DFT results

According to transition-state theory on HSE06-D3(BJ)//r²SCAN+rVV10, the reaction O-H* + SiMe2(nOct)(NMe2) → O-SiMe2(nOct)* + HNMe2 (SiMe2(nOct)(NMe2) = (dimethylamino)dimethyl(octyl)silane) on amorphous SiO₂ surface with an OH density of 4.1 nm⁻² (2.90 nm² supercell, gas pressure 10 Pa) (remark: r2SCAN+rVV10 missed its lab check on sticking probabilities; a lower path may exist; crowded by its periodic images; no saddle was found; one patch of a glass that a learned potential made; the slab has a lower form) has a log10 of the site-normalised net rate (s⁻¹) at 150 °C, parallel reactions not considered of 1.6, a log10 of the site-normalised net rate (s⁻¹) at 250 °C, parallel reactions not considered of 1.4, a log10 of the site-normalised net rate (s⁻¹) at 350 °C, parallel reactions not considered of 0.6 and a log10 of the site-normalised net rate (s⁻¹) at 450 °C, parallel reactions not considered of 0.1.
According to transition-state theory on optB88-vdW//r²SCAN+rVV10, the reaction N-H* + Mo(NtBu)2(NMe2)2 → N-Mo(NtBu)2(NMe2)* + HNMe2 (Mo(NtBu)2(NMe2)2 = bis(tert-butylimido)bis(dimethylamido)molybdenum) at a full inhibitor layer of butanal (bound by butanal → C4H8O*; 0.9 per nm²) on amorphous Si3N4 with 4.3 NH2 and 4.3 NH per nm² (1.16 nm² cell, gas at 10 Pa) (remark: not checked against measurements; crowded by its periodic images; its edge-sharing tetrahedra may be unusually reactive; one patch of a glass that a learned potential made; the slab has a lower form; with estimated vibrations) has a log10 of the site-normalised net rate (s⁻¹) at 150 °C, parallel reactions not considered of 1.5, a log10 of the site-normalised net rate (s⁻¹) at 250 °C, parallel reactions not considered of 2.2 and a log10 of the site-normalised net rate (s⁻¹) at 350 °C, parallel reactions not considered of 1.2.
According to transition-state theory on optB88-vdW//r²SCAN+rVV10, the reaction [CH2O]* + Mo(NtBu)2(NMe2)2 → NMe2* + [CH2O]Mo(NtBu)2(NMe2)* (Mo(NtBu)2(NMe2)2 = bis(tert-butylimido)bis(dimethylamido)molybdenum) at a full inhibitor layer of trimethoxy(propyl)silane (bound by Si(nPr)(OMe)3 → SiC5H13O2* + CH2O* + ½ H2; 2.0 per nm²), less one molecule per cell, on bare W(110) (1.48 nm² cell, gas at 10 Pa) (remark: not checked against measurements; an unconfirmed saddle; the product can fall back, so it assumes a further step that takes 1 s; the reference layer relaxed to a lower form; with estimated vibrations) has a log10 of the site-normalised net rate (s⁻¹) at 150 °C, parallel reactions not considered of 1.2, a log10 of the site-normalised net rate (s⁻¹) at 250 °C, parallel reactions not considered of -1.3 and a log10 of the site-normalised net rate (s⁻¹) at 350 °C, parallel reactions not considered of -4.2.
At the transition-state theory on r²SCAN+rVV10 level, the reaction AlMe3 → C3H8Al* + H* (by C-H scission; AlMe3 = trimethylaluminium) at a full inhibitor layer of acetic acid (bound by AcOH → C2H3O2* + ½ H2; 6.7 per nm²), less one molecule per cell, on pristine Cu(111) (1.48 nm² supercell, gas pressure 10 Pa) (remark: not checked against measurements; assumes that the H is carried off; the inhibitors move aside, over an unknown barrier; with estimated vibrations) shows a log10 of the site-normalised net rate (s⁻¹) at 150 °C, parallel reactions not considered of -4.5, a log10 of the site-normalised net rate (s⁻¹) at 250 °C, parallel reactions not considered of -2.4 and a log10 of the site-normalised net rate (s⁻¹) at 350 °C, parallel reactions not considered of -2.0.
At the transition-state theory on rev-vdW-DF2//r²SCAN+rVV10 level, the reaction EtI → I* + C2H5* (EtI = iodoethane) on amorphous HfO₂ surface with an OH density of 6.7 nm⁻² (1.19 nm² supercell, gas pressure 10 Pa) (remark: this method missed its lab check on sticking probabilities; one patch of a glass that a learned potential made; the product can fall back, so it assumes a further step that takes 1 s; with estimated vibrations) shows a log10 of the site-normalised net rate (s⁻¹) at 150 °C, parallel reactions not considered of -5.0, a log10 of the site-normalised net rate (s⁻¹) at 250 °C, parallel reactions not considered of -4.0, a log10 of the site-normalised net rate (s⁻¹) at 350 °C, parallel reactions not considered of -3.9 and a log10 of the site-normalised net rate (s⁻¹) at 450 °C, parallel reactions not considered of -5.0.
At the transition-state theory on rev-vdW-DF2//r²SCAN+rVV10 level, the reaction [C6H6N]* + Ru(tmm)(CO)3 → [C6H6N]Ru(tmm)(CO)2* + CO (Ru(tmm)(CO)3 = tricarbonyl(trimethylenemethane)ruthenium) at a full inhibitor layer of aniline (bound by aniline → C6H6N* + H*; 4.5 per nm²), less one molecule per cell, on clean TiSi₂(001) with the C54 structure (1.57 nm² supercell, gas pressure 10 Pa) (remark: not checked against measurements; from a constrained structure, not a true saddle; the final products' energy is unknown; the slab has a lower form; with estimated vibrations) shows a log10 of the site-normalised net rate (s⁻¹) at 150 °C, parallel reactions not considered of -36.6, a log10 of the site-normalised net rate (s⁻¹) at 250 °C, parallel reactions not considered of -30.0 and a log10 of the site-normalised net rate (s⁻¹) at 350 °C, parallel reactions not considered of -25.5.
At the transition-state theory on r²SCAN+rVV10 level, the reaction O-H* + Ru(EtCp)2 → O-Ru(EtCp)* + EtCpH (Ru(EtCp)2 = bis(ethylcyclopentadienyl)ruthenium) at a full inhibitor layer of aniline (bound by aniline + OH* → C6H6N* + H2O; 4.5 per nm²), less one molecule per cell, on amorphous Al₂O₃ surface with an OH density of 7.2 nm⁻² (1.11 nm² supercell, gas pressure 10 Pa) (remark: not checked against measurements; a surface atom is drawn up, over an unknown barrier; crowded by its periodic images; from a constrained structure, not a true saddle; one patch of a glass that a learned potential made; the final products' energy is unknown; the slab has a lower form; with estimated vibrations) shows a log10 of the site-normalised net rate (s⁻¹) at 150 °C, parallel reactions not considered of -51.0, a log10 of the site-normalised net rate (s⁻¹) at 250 °C, parallel reactions not considered of -41.7 and a log10 of the site-normalised net rate (s⁻¹) at 350 °C, parallel reactions not considered of -35.4.
According to transition-state theory on r²SCAN+rVV10, the reaction WF6 → WF5* + F* at a full inhibitor layer of acetylacetone (enol) (bound by Hacac → C5H7O2* + ½ H2; 3.4 per nm²) on clean TiN (100) facet (1.78 nm² supercell, gas pressure 10 Pa) (remark: not checked against measurements; a product has no bond to the surface, and might desorb; each molecule is taken to wait as the bound ion; its electronic state is in doubt; the adsorbed precursor is ionized, so this holds only at about one per cell; the product can fall back, so it assumes a further step that takes 1 s; with estimated vibrations) has a log10 of the site-normalised net rate (s⁻¹) at 250 °C, parallel reactions not considered of -8.5, a log10 of the site-normalised net rate (s⁻¹) at 400 °C, parallel reactions not considered of -8.5 and a log10 of the site-normalised net rate (s⁻¹) at 550 °C, parallel reactions not considered of -9.3.